[G0W0@ωB97X-D3(BJ)//ωB97X-D3(BJ)] gaseous SiMe3(NHtBu), name: (tert-butylamino)trimethylsilane (remark: not checked against measurements): electron binding energy of occupied level 14, numbered downward from the highest with degenerate levels taken together = 21.9 eV, electron binding energy of occupied level 15, numbered downward from the highest with degenerate levels taken together = 22.3 eV, electron binding energy of occupied level 16, numbered downward from the highest with degenerate levels taken together = 22.8 eV, electron binding energy of occupied level 17, numbered downward from the highest with degenerate levels taken together = 24.2 eV, electron binding energy of occupied level 18, numbered downward from the highest with degenerate levels taken together = 27.3 eV